First-principles data

selenium vacancy with an added hydrogen atom near the interface of amorphous Al2O3 on monolayer WSe2, 1.6 Å from interface 1 in monolayer WSe2 by HSE06+D3(BJ) (remark: one site in one model; the passivant doesn't stay bonded at the defect; includes a wider rearrangement of the stack; the defect moves or rebonds away from this site; its depth differs with its charge; this method missed its lab check) → +1/0 transition energy above the valence-band top of single-layer WSe2 0.99 eV, 0/-1 transition energy above the valence-band top of single-layer WSe2 1.20 eV
CH3CH(CH2)CH3* → CH3C(CH2)CH3* + H* step on a η2-CuAl(001) slab with Al/Cu termination, Miller indices referred to axes b < c < a by RPBE//rev-vdW-DF2 (remark: the barrier may be too low, as DFT didn't follow the whole path) → intrinsic activation energy of the surface step, from the adsorbed reactant 1.05 eV
InP(110) (clean surface), N atom (in H3N2; bonded to 2 H and N, and to In of the surface) of the adsorbed product of the step N2H4 → NHNH2* + H* (N2H4 dissociates at a bond to H), areal coverage of 0.68 per square nanometer by PBEsol ΔSCF on r²SCAN+rVV10 geometries (remark: not checked against measurements; the product may have lower forms) → BE(N 1s) − BE(N 1s, N bonded to 2 H and N in N2H4 gas) -1.07 eV
Pt(111) (clean surface), C atom (bonded to H, 2 C and Hf; one of 5 alike) of intact adsorbed HfCp(NMe2)3, areal coverage of 0.94 per square nanometer by RPBE ΔSCF on r²SCAN+rVV10 geometries (remark: its lab check passed, but had no case like this; the hole is probably overscreened in this small cell; a charge-transfer final state, so the main line may lie higher) → C 1s binding energy (referenced to the Fermi level, calibrated to one measured line) 285.08 eV
bare In0.5Ga0.5As(110), etch step *GaBr + HBr(g) → *GaBr-Br + H (on 1 As), where Br is shared with Ga (HBr splitting its H-Br bond; once the site has reacted with 1 HBr), 1.46 nm² cell by HSE06-D3(BJ)//r²SCAN+rVV10 (remark: its k-points omit Γ, so the gap may be too wide; the alloy is an ordered stand-in) → theoretical band gap of the thin slab before the reaction step, including surface states 2.00 eV, slab HOMO energy vs. vacuum before the reaction step -5.77 eV, slab LUMO energy vs. vacuum before the reaction step -3.77 eV, theoretical band gap of the thin slab with adsorbed products, including surface states 1.96 eV
an O vacancy near the interface of HfSiO4 on Si(001), 7.1 Å into the amorphous HfSiO4 from interface 1, the upper (001) face of Si against HfSiO4, total charge 0, reaction: the O vacancy + H2 → 2 H on its cations by r²SCAN+rVV10 + transition-state theory with a kT/h prefactor (remark: one path at one site in one model; not checked against measurements) → log10 of the zero-point-energy-corrected forward reaction frequency in Hz (s⁻¹) at 125 °C 5.1, log10 of the zero-point-energy-corrected forward reaction frequency in Hz (s⁻¹) at 400 °C 8.5, log10 of the backward rate constant in s⁻¹, including ZPE correction, at 125 °C -0.7, log10 of the backward rate constant in s⁻¹, including ZPE correction, at 400 °C 5.1
Si on Mo's site beside a vacancy of S in free-standing monolayer 2H-MoS2 by HSE06 (remark: the spin is unsure; may be a broken-symmetry spin state; such sites, shapes and spins missed their lab check) → total magnetic moment (spin only) in charge state -2 0.0 μB
product complex of the gas-phase ligand exchange SnCl2 + Al(N(CH3)2)3 → Sn(N(CH3)2)Cl + Al(N(CH3)2)2Cl, in the singlet electronic state by ωB97M-V//ωB97X-D3(BJ) (remark: not checked against measurements) → enthalpy relative to the separated reactants at 298 K -222.6 kJ/mol
(111)-oriented CoSi2 with a bare surface ending in the atomic planes Si, Co, Si, Ru atom (in O3Ru; bonded to 3 O, and to Si and 2 Co of the surface) of reacted RuO4 (split into O3Ru (on Co and Si) and O (on Co and Si)), areal coverage of 0.91 per square nanometer by r²SCAN ΔSCF on r²SCAN+rVV10 geometries (remark: not checked against measurements; other products may be lower; less sure for a transition metal in a compound) → E_B(Ru 3d5/2) + Φ(adsorbate-free surface) − E_B(Ru 3d5/2 of Ru bonded to 4 O in gas-phase RuO4) -10.37 eV, initial-state Ru 3d5/2 binding energy shift (vs. Ru bound to 4 O in gaseous RuO4, work function of the adsorbate-free surface added) -5.98 eV, final-state (FS) term of the Ru 3d5/2 CLS (ref. Ru bound to 4 O in RuO4 gas, adsorbate-free surface WF added) -4.39 eV
gas-phase ion-pair formation e⁻ + Si(NMe2)3(OiPr) → Si(NMe2)2(OiPr)⁻ + NMe2⁺ (rearranged) + e⁻ by B2GP-PLYP-D3(BJ)//ωB97X-D3(BJ) (remark: not checked against measurements) → E_th (thermochemical, 0 K) 8.94 eV
amorphous In-Zn oxide (In:Zn = 1:3), O atom (bonded to 1 In and 3 Zn at 1.94 to 2.15 Å), defect-free, quenched sample 6 by HSE06 on r²SCAN geometries (remark: such values missed their lab check; a learned potential made the glass) → ¹⁷O QCC (C_Q) -2.34 MHz
elementary reaction SiCl4* → SiCl3* + Cl* on the Si-terminated (111) surface of C54-phase TiSi2 at a preadsorbed I coverage of 5.9 nm⁻², simulation cell of 1.36 nm² in the surface plane by harmonic transition-state theory on r²SCAN+rVV10//rev-vdW-DF2 (remark: the same calculation in rev-vdW-DF2 missed its lab check on clean surfaces' barriers; the layer has a lower arrangement that the search missed; the barrier may be too high, as the path starts above the reactants' lowest state; the layer rearranges into a higher form than its reference, and a lower one may exist; DFT didn't follow the whole path; may be too fast, as any rise to the separated fragments isn't counted) → log10 of the forward rate constant in s⁻¹ at 200 °C -10.3, log10 of the forward rate constant in s⁻¹ at 300 °C -6.4, log10 of the forward rate constant in s⁻¹ at 400 °C -3.6, base-10 logarithm of the reaction probability per incident gas molecule at 300 °C, if not blocked by the layer -19.3
H2* → 2 H* over hfac-covered Ir(211) at an hfac density of 2.2 nm⁻², 1.82 nm² cell, hfac: hexafluoroacetylacetonate by optB88-vdW//rev-vdW-DF2 (remark: the same calculation in rev-vdW-DF2 missed its lab check on clean surfaces' barriers; any barrier to entering the layer is left out; the saddle is mainly another motion than the bond's breaking) → TS energy vs. gas-phase reactant -0.23 eV
wurtzite ZnO (space group P63mc), substitutional Te on the O site (Te_O), overall spin moment 0 μB when the defect charge is +2, 1 μB when it is +1 by HISS (remark: a lower electronic state was found; one vibration describes it poorly; such values missed their lab check) → Huang–Rhys factor S for relaxation in charge state +2 from the geometry of charge state +1 40, effective vibrational energy ħΩ of the charge +2 state along the +2/+1 configuration coordinate 38 meV, Huang–Rhys factor S for relaxation in charge state +1 from the geometry of charge state +2 67, effective vibrational energy ħΩ of the charge +1 state along the +2/+1 configuration coordinate 30 meV
gaseous ReO3H, name: hydridotrioxorhenium by binary-encounter-Bethe (BEB) theory on Hartree-Fock orbitals with an ωB97M-V threshold (remark: not checked against measurements) → Maxwellian-averaged ionization rate coefficient at an electron temperature of 2 eV 5.7e-17 m³/s, Maxwellian-averaged ionization rate coefficient at an electron temperature of 3 eV 7e-16 m³/s, Maxwellian-averaged ionization rate coefficient at an electron temperature of 5 eV 6.3e-15 m³/s, Maxwellian-averaged ionization rate coefficient at an electron temperature of 10 eV 4.2e-14 m³/s
alpha-GaN, B–Cd complex (B_Ga–Cd_Ga), charge 0, spin 1/2, about C1 symmetry, nucleus: Ga with 4 N at 1.93 to 2.00 Å, 4.39 Å from the atom with the most spin by PBEsol on HSE06 geometries → C_Q(⁶⁹Ga) 7.87 MHz, atomic spin population (Voronoi partitioning) 0.008 electrons
protonolysis reaction NiCl2(g) + CH3SH(g) → Ni(CH3S)Cl(g) + HCl(g) by PBE0-D3(BJ)//ωB97X-D3(BJ) (remark: the same calculation in ωB97M-V missed its lab check on transition metals' reaction enthalpies) → molar reaction enthalpy Δ_rH at T = 298 K 27.8 kJ/mol
HfN (space group Fm-3m), Fe on Hf's site at the coherent twin boundary through the cations on (111) by r2SCAN → magnetic moment of Fe at the site nearest the fault plane 3.11 μB, magnetic moment of Fe far from the fault 3.03 μB
substitutionally Cl-doped w-CdSe (P6₃mc), Cl_Se at 1.39% site fraction of the Se sublattice, 2.4×10²⁰ cm⁻³, neutral dopants in a periodic supercell, lattice constants fixed at the undoped r2SCAN+rVV10 values, without SOC by LAK on r²SCAN geometries (remark: the same calculation in HSE06 missed its lab check) → rigid-band blue shift of the absorption edge of the undoped host at the same electron density 0.829 eV, optical effective mass of the undoped host in the rigid-band approximation at the same electron concentration 0.269 m0, unscreened plasma frequency ħω_p (rigid-band model of the undoped host, same electron density) 1.12 eV
CuCl(110) surface, ligand transfer Cl* + Htfac → tfac* + HCl (tfac = trifluoroacetylacetonate), which hands tfac to a top Cu atom (originally bonded to 3 Cl), lateral cell area of 1.60 nm² by HSE06-D3(BJ)//r²SCAN+rVV10 (remark: not checked against measurements; includes a rearrangement after desorption; the whole slab distorted, so it may not be the real surface) → desorption energy of the product molecule -0.68 eV
protonolysis reaction WBr5(g) + CH3SH(g) → W(CH3S)Br4(g) + HBr(g) by ωB97M-V//ωB97X-D3(BJ) (remark: this method missed its lab check on transition metals' reaction enthalpies; strong spin-orbit coupling is left out) → molar reaction enthalpy Δ_rH at T = 298 K -22.9 kJ/mol, ΔG_rxn (100 °C, 1 bar) -14.1 kJ/mol, ΔG_rxn (200 °C, 1 bar) -11.9 kJ/mol, ΔG_rxn (300 °C, 1 bar) -9.7 kJ/mol, ΔG_rxn (400 °C, 1 bar) -7.7 kJ/mol
aqueous cleavage of the Si-O bond of Si(OPO(OH)2)(OSiH3)2-OSiH3 (a cluster model of SiO2) by H3PO4, 3 additional explicit water molecules, 1 M etchant, associative mechanism by ωB97M-V/C-PCM//B3LYP-D4 (remark: this method missed its lab check) → Gibbs free energy barrier at 25 °C (largest rise from the reactants or any preceding minimum) 46.6 kJ/mol, log10 k (Eyring, per bond, k in s⁻¹, 25 °C, 1 M etchant) 4.6
Zn2SnO4 (space group P4122), La on Sn's site by HSE06 (remark: a charge may not be stable; not checked against measurements) → ZPL energy for electron capture by the 0 charge state 2.51 eV, relaxation energy E_rel (electron capture, initial charge 0) 1.10 eV, average phonon energy ⟨ħω⟩ for electron trapping at a defect of charge 0 53 meV, lower bound on the electron–phonon coupling strength (Huang–Rhys S) for electron capture at defect charge 0 20.8, classical barrier height E_b for radiationless electron capture at defect charge 0 0.45 eV, luminescence peak if a centre of charge 0 captures an electron radiatively 1.41 eV
cubic Y2O3 (space group Ia-3), Co on Y's site, in its lowest form at each charge by HSE06 (remark: its two charges lie on unlike sites or axes; not checked against measurements) → (−1/−2) CTL above the VBM 5.05 eV, rate of change with pressure of E_T − E_V for the (-1/-2) level 60 meV/GPa, pressure coefficient of E_C − ε(-1/-2) -31 meV/GPa
α-cristobalite SiO2(101) with 4.9 single silanols per nm², band of the symmetric Si-C stretch of CH3 bonded to Si (mixed with the motion of the slab's own bonds; symmetric Si-O stretch of O bonded to two Si; one mode per cell) at the reacting site after the step O-H* + SiMe3(OEt) → O-SiMe2(OEt)* + CH4, 1.6 nm² cell by r²SCAN+rVV10 (remark: the product may have lower forms; less sure, as it couples to atoms that were held) → participation of the named motion in the band 48 %
gas-phase ligand exchange Mo((CH3)3CN)2Cl2 + BH3 → MoH((CH3)3CN)2Cl + BH2Cl by collision-limit rate theory on ωB97M-V//ωB97X-D3(BJ) (remark: not checked against measurements; no saddle was found, and the real rate may be far lower; the pair may be trapped as a complex) → log₁₀ of the upper-bound fraction of reactive collisions at 100 °C (infinite-pressure limit) -1.7, log₁₀ of the upper-bound fraction of reactive collisions at 200 °C (infinite-pressure limit) -1.2, log₁₀ of the upper-bound fraction of reactive collisions at 300 °C (infinite-pressure limit) -0.8, log₁₀ of the upper-bound fraction of reactive collisions at 400 °C (infinite-pressure limit) -0.6
anatase (TiO2), Al–N complex (Al_Ti–N_O), charge +4, C1 symmetry, atom: the defect's Al, with 5 O as neighbours by r2SCAN (remark: the structure may be metastable in r2SCAN) → on-site force constant along the stiffest axis (all other atoms fixed) 32.2 eV/Å², intermediate principal value of the onsite force-constant tensor Φ_ii (all other atoms clamped) 22.2 eV/Å², smallest eigenvalue of the on-site force-constant matrix with all other atoms held fixed 18.7 eV/Å²
the reaction CH2NH* → CHNH* + H* on Al-terminated Ni2Al3(10-11) by optB88-vdW//rev-vdW-DF2 (remark: not checked against measurements) → surface reaction energy ΔE, each adsorbate in its own cell -0.14 eV
AlHCp adsorbed on Al/Cu-terminated θ-CuAl2(101) by rev-vdW-DF2 (remark: this method missed its lab check; some starts fell apart, so it may be short-lived) → formation energy w.r.t. Al(s) + CH4(g) + H2(g) 5.02 eV
amorphous SiO_x network with stoichiometry x = 1.5 (represented by Si44O66), reaction Si-Si + H2 → Si-H + H-Si of one molecule with one Si-Si bond, one site selected for a low-lying transition state, d(Si–Si) = 2.36 Å, attacked Si with 2 O and 2 Si neighbors, leaving Si with 2 O and 2 Si, ∠ at the latter = 97°, 115° and 117° from this bond by r²SCAN on r²SCAN+rVV10 geometries (remark: not checked against measurements; the glass is a bond-switching model) → pre-reaction complex (PRC) formation energy from the free gas molecule and the empty glass host 0.42 eV
hexagonal HfB2 (space group P6/mmm), vacancy-mediated K diffusion, on the Hf sublattice, in a pair with one Hf vacancy by optB86b-vdW on r²SCAN geometries (remark: the same calculation in r2SCAN missed its lab check; may not be converged with the cell's size) → Q at fixed vacancy concentration 5.85 eV
bare Mo(110), band of the bend of CH bonded to two C and Co (mixed with the C-C stretch of CH bonded to two C and Co; the 4th highest in wavenumber of 6 such; 2 modes per cell) at the reacting site after the step CoCp(CO)2 → Co(C5H5)(CO)* + CO*, 1.1 nm² cell by r²SCAN+rVV10 (remark: not checked against measurements; the product may have lower forms) → integrated IR absorption intensity per cell, polarised along the surface normal 0.8 km/mol